Calculated properties

rhombohedral PbSi6C7 [R3m] was studied in TASK, where its electron effective mass m* equals 0.37 m_e.
Within PBEsol+D3(BJ), tetragonal CaAgSbO4 [I-4] is found to have an electron effective mass m* of 0.47 m_e.
Within HSE06, AgTlTe [P4/nmm] (remark: doubtful) is found to have an electron effective mass m* of 0.18 m_e.
Ca4N2BrI [R-3m] was studied in r²SCAN+SOC, where its electron effective mass m* equals 0.57 m_e.